* TiZrLa2O4N2 (Pc, #7): TASK excess of the minimum direct energy gap over E_g (DFT, TASK functional) 0.05 eV
* TaAuO3 (R3c, #161): TASK excess of the minimum direct energy gap over E_g (DFT, TASK functional) 0.41 eV
* ZnGe2B12 (Pnma, #62): TASK excess of the minimum direct energy gap over E_g (DFT, TASK functional) 0.06 eV
* ordered Mg0.5Zn0.5Se (P-4m2, #115): TASK excess of the minimum direct energy gap over E_g (DFT, TASK functional) 0.00 eV